Computed values

## CaMgNi in P6̄2m, (112̄0) face, another cut, no spin
r2SCAN meta-GGA results
E_surf: 0.93 J/m²

## elpasolite Cs₂LiLaCl₆
HSE06 hybrid DFT results
calculated smallest direct band-gap energy E_g,dir: 6.32 eV

## ScCu₃ in I4/mmm
r2SCAN meta-GGA results
magnetic moment per atom: 0.00 μ_B/atom

## Cr₂BeB₂ in P4/mbm
DFT (PBE) results
magnetic moment per atom: 0.31 μ_B/atom

## La6Mg22Al in Fm-3m
r2SCAN meta-GGA results
magnetic moment per atom: 0.00 μ_B/atom

## H/Si₂/H slab under 1.7% compressive strain at a sheet electron density of 1.5×10¹³ cm⁻²
Quantum ESPRESSO (PBE, charged gate) results
Stark shift of the band gap: -6 meV
V_G: 2.36 V
capacitance-equivalent SiO₂ thickness: 1.64 nm

## Pd grown on Rh(100) at 450 K with a deposition rate of 0.125 ML/s
PBE barriers and bonds in kinetic Monte Carlo results
log₁₀ of the nucleation density in islands/cm²: 12.34
share of the seed surface remaining bare after 1 ML of growth: 10.6 %

## Na₂BaMgV₂O₈ in P3̄m1
r2SCAN meta-GGA results
hole self-trapping energy: 0.59 eV
hole polaron level depth (ε_pol − E_VBM): 1.98 eV

## MgTiF6 in R-3
r2SCAN meta-GGA results
hole self-trapping energy: 1.78 eV
hole polaron level depth (ε_pol − E_VBM): 4.17 eV

## ZnTe
HSE06+D3 results
magnetic moment per atom: 0.00 μ_B/atom

## MgPdPt in Cmmm
r2SCAN meta-GGA results
calculated density: 11.68 g/cm^3
energy relative to the most stable decomposition products: 26 meV atom⁻¹
energy of cohesion: 4.46 eV per atom
DOS at the Fermi level: 0.47 per eV per atom

## BaTiO₃ in P6₃/mmc, no spin
r2SCAN+rVV10 results
calculated density: 5.77 g/cm^3
energy of cohesion: 6.59 eV per atom
experimental value: BaTiO3 (P4mm): density = 6 g/cm³ (300 K)